Computed values

1. F4 Na1 Sc1 [R3̄m, No. 166]: DFT (PBE) heat of formation -3.5 eV per atom
2. Mn1 Na1 O3 Rb1 [Cmcm, No. 63]: PBE+U heat of formation -1.8 eV per atom
3. Co4 Fe2 Ge1 In1 [P4/nmm, No. 129]: PET-OMat-S (machine-learned potential) heat of formation -0.1 eV per atom
4. O1 Rb1 [P6̄2m, No. 189]: r2SCAN meta-GGA heat of formation -1.1 eV per atom [experimental value: Rb2O2 (Immm): formation enthalpy -472 kJ/mol (298 K)]